First-principles data

- ZrCp(NMe2)3 adsorbed on bare Mo(110), coverage 0.89 per nm², intact: r2SCAN+rVV10 deformation energy of the surface 0.53 eV, deformation energy of the adsorbate 1.78 eV, interaction energy of the deformed adsorbate and surface -5.87 eV, nonlocal dispersion term of the adsorption energy -1.41 eV